Calculated properties

Compound, Space group, System, Theory, "Distance from the Mo atom to its nearest neighbour, O (charge +1) [Å]", Displacement of the Mo atom from the lattice site (charge +1) [Å], "Distance from the Mo atom to its nearest neighbour, O (charge 0) [Å]", Displacement of the Mo atom from the lattice site (charge 0) [Å], "Distance from the Mo atom to its nearest neighbour, O (charge -1) [Å]", Displacement of the Mo atom from the lattice site (charge -1) [Å]
rhombohedral BaTiO3, R3m, Mo on Ti's site, r²SCAN, 1.89, 0.12, 1.99, 0.13, 2.08, 0.13